DFT results

La2GaGe2 in Amm2 by r2SCAN → ΔE vs. competing phases 10 meV/atom
Rb₂PtP₂ in Cmcm, no. 63 by PBE → ΔE vs. competing phases -105 meV/atom
Mn2FeMoO6 in P1 by r2SCAN+U → ΔE vs. competing phases 72 meV/atom